{"compound": "reaction CH₂C(O)O* + O* → CHC(O)O* + OH* on the Ir(100) surface", "method": "optB88-vdW//rev-vdW-DF2", "remark": "the same calculation in rev-vdW-DF2 missed its lab check", "activation barrier with respect to the separately adsorbed reactants [eV]": 1.24}